Task: estimate the r²SCAN result for Mg2Cu3Si [P63/mmc].
Answer: E$_{form}$ -0.25 eV/atom

Q: What does r²SCAN give for TbFe3B2 [P6/mmm, No. 191]?
A: The B$_{0}$ is 152 GPa.

Task: estimate the DD-r²SCANH with spin-orbit coupling result for calcium ferrite-type SrIn$_{2}$O$_{4}$.
Answer: lowest direct band-to-band transition energy minus band gap in DD-r2SCANH 0.06 eV

Q: What does r²SCAN give for L21 Pd$_{2}$MnGe(110)?
A: The E$_{vac}$ − E$_{F}$ is 4.52 eV.

Task: estimate the Boltzmann equation in r²SCAN+U, with O's mass set to 4.9 result for ferropseudobrookite (FeTi$_{2}$O$_{5}$) (temperature: 300, mass of: O, mass: 4.9).
Answer: average phonon linewidth-to-frequency ratio at 300 K from the r2SCAN+U Boltzmann transport equation with the mass of one element modified 2.61 %, fraction of κ$_{L}$ due to wave-like tunneling at 300 K from the r2SCAN+U Boltzmann transport equation with one element's atomic mass altered 3.94 %, 4ph share of the total scattering rate of heat-carrying phonons at 300 K (r2SCAN+U phonon BTE, mass substitution on one element) 8.7 % and phonon mean free path at 50% cumulative lattice thermal conductivity at 300 K (BTE, r2SCAN+U, one element's mass changed) 81.5 nm

Task: estimate the r²SCAN result for α-cristobalite GaPO$_{4}$.
Answer: highest Γ-point phonon frequency without LO–TO splitting 1182 cm-1, fraction of the full-spectrum IR intensity in the strongest line between 770 and 1250 cm⁻¹ 26 %, I$_{IR}$ of the most intense line in the range 770–1250 cm⁻¹ 1037 km/mol per formula unit, integrated infrared intensity per unit volume over the 770–1250 cm⁻¹ region 36.41 km/mol per Å³ and wavenumber of the most intense infrared band in the 770–1250 cm⁻¹ region 1058 cm-1

Q: What does r²SCAN give for Ac$_{4}$N$_{3}$(01-18) [R-3m]?
A: The E$_{vac}$ − E$_{F}$ is 2.51 eV.

Q: What does HSE give for CdBe$_{2}$Te$_{3}$ [Cmc2$_{1}$]?
A: The calculated lowest direct bandgap is 2.84 eV and the ρ$_{calc}$ is 5.49 g/cm³.

Task: estimate the r²SCAN+U result for MgFeGeO$_{4}$ [Pnma].
Answer: average volume per atom 11.3 Å3/atom

Q: What does HSE06, on the structure from r²SCAN, of the electrons alone, at long wavelengths give for Cs2ZrSe3 [Cmcm]?
A: The birefringence Δn calculated with HSE06 is 0.362 and the index of refraction calculated with HSE06 is 2.080.

Q: What does GGA-PBEsol give for La$_{3}$SbSe$_{2}$ [Immm]?
A: The B$_{0}$ is 69 GPa.

Q: What does r²SCAN give for the (001) surface of Sc8C2N3 [C2/m]?
A: The specific surface energy is 1.79 J/m².

Task: estimate the r²SCAN result for Ti$_{2}$BC [Cmcm].
Answer: ρ$_{calc}$ 4.68 g/cm³, energy relative to competing phases 34 meV atom⁻¹, E$_{coh}$ per atom 6.74 eV/atom and DOS(E$_{F}$) 0.36 per eV per atom

Task: estimate the Boltzmann equation in r²SCAN+rVV10 result for orthorhombic SiS$_{2}$.
Answer: ratio of coherence conductivity κ$_{c}$ to total lattice thermal conductivity κ$_{L}$ at 300 K (BTE with the r2SCAN functional) 0.85 %, ratio of largest to smallest principal lattice thermal conductivity at 300 K from the phonon Boltzmann equation at the r²SCAN level 33.02, minimum over directions of the lattice thermal conductivity κ$_{l}$ at 300 K from r2SCAN Boltzmann transport 1.07 W m-1 K-1, average phonon linewidth-to-frequency ratio at 300 K from the Boltzmann transport equation with r2SCAN 1.82 % and average lattice thermal conductivity at 300 K (r2SCAN+rVV10) 12.51 W m-1 K-1

Task: estimate the phonons alone in PBEsol, at 300 K result for LiPd6Te [I4/mmm].
Answer: electronic mean free path ℓ at T = 300 K 12.5 nm

Q: What does r²SCAN give for LiGdO$_{2}$ [Pnma]?
A: The rigidity modulus is 57 GPa and the tensile modulus is 147 GPa.

Task: estimate the r²SCAN+U result for NaMnVO$_{4}$ [Pnma].
Answer: largest site-resolved magnetic moment 4.13 μ_B, μ$_{0M}$ 0.00 T and FM stabilisation energy against the most favourable competing order -5 meV per magnetic atom

Q: What does r²SCAN, Reuss's bound at 300 K give for SmFe2Ge2 [I4/mmm, No. 139]?
A: The bulk modulus (Reuss bound) at 300 K calculated with r²SCAN is 104.4 GPa.

Task: estimate the HSE result for K$_{2}$CuSb [Cmcm].
Answer: calculated band gap 1.76 eV

Q: What does r²SCAN+rVV10 give for In$_{3}$PTe$_{2}$Se [Pmn2$_{1}$]?
A: The E$_{form}$ is -0.44 eV/atom.

Q: What does HSE give for Mg2CdZnSe4 [I-42m]?
A: The calculated band gap is 2.72 eV.

Q: What does HSE06, intrinsic part, bands filled at 300 K give for BiNiSe [P2$_{1}$3] (remark: without its moments)?
A: The spin-Hall conductivity (SHC) at the HSE06 level is 477 ħ/e S/cm and the HSE06 spin Hall conductivity with spin polarization parallel to the spin current is 1 ħ/e S/cm.

Q: What does PBEsol, with HSE06's band energies give for geikielite (MgTiO$_{3}$) [R-3]?
A: The hole mobility weighted by the density-of-states effective mass to the power 3/2 is 120 cm2/V·s and the in-plane hole mobility (ab plane of a tetragonal, trigonal or hexagonal crystal) is 3 cm2/V·s.

Task: estimate the r²SCAN result for Na5SbO5 [C2].
Answer: ρ$_{calc}$ 3.64 g/cm³ and E$_{coh}$ per atom 3.71 eV/atom

Q: What does r²SCAN+rVV10 give for InSn$_{2}$Br$_{5}$(101) [I4/mcm]?
A: The specific surface energy is 0.23 J/m².

Task: estimate the r²SCAN result for MgZr3Pd12 [P4/mmm].
Answer: average volume per atom 15.8 Å3/atom

Task: estimate the r²SCAN result for the (100) surface of Pt2MnAl [I4/mmm].
Answer: E$_{vac}$ − E$_{F}$ 4.77 eV

Task: estimate the Kwant, on bands from HSE06 with spin-orbit coupling result for Ca$_{2}$Cu$_{3}$SbO$_{6}$ [R-3c] (remark: or more).
Answer: tunneling resistance-area product (RA) at zero bias 5 log₁₀ of Ω cm²

Task: estimate the r²SCAN result for the (130) surface of TmCo2Ga3 [Cmcm].
Answer: specific surface energy 1.39 J/m²

Q: What does r²SCAN, from the optical spectrum give for L10 FePd [P4/mmm]?
A: The conduction-electron plasma energy is 6.89 eV.

Q: What does AMSET without the carriers' screening of phonons (r²SCAN's bands fitted to HSE06's, with spin-orbit coupling) give for Cu$_{2}$ZnSiSe$_{2}$S$_{2}$ [Pc] (temperature: 600, bands: hse06, carriers: electrons, doping: 19)?
A: The μ$_{e}$ (AMSET, 600 K) is 173 cm2/V·s, the electron mobility μ$_{e}$ at 600 K along the second-highest-mobility axis (AMSET) is 166 cm2/V·s, the relative contribution of polar optical phonons to electron scattering in the pure crystal at 600 K is 94 %, the electron POP scattering rate at 600 K (undoped crystal) is 42.1 per ps, the μ$_{n}$ from AMSET at 600 K and 10¹⁹ electrons/cm³ is 111 cm2/V·s and the electrical conductivity at an electron concentration of 10¹⁹ cm⁻³ and 600 K (AMSET) is 179 S/cm.

Task: estimate the AMSET without the carriers' screening of phonons (r²SCAN's bands fitted to HSE06's, with spin-orbit coupling) result for chalcopyrite CuGaS2 [I-42d].
Answer: S (AMSET, n$_{e}$ = 10¹⁹ cm⁻³, T = 900 K) -239 uV/K, electron POP scattering rate at 900 K (undoped crystal) 78.4 per ps and relative contribution of polar optical phonons to electron scattering in the pure crystal at 900 K 91 %